When Zn₅N₃ (R3̄m, no. 166) is calculated with r²SCAN, the magnetic moment is 0.00 μB per atom.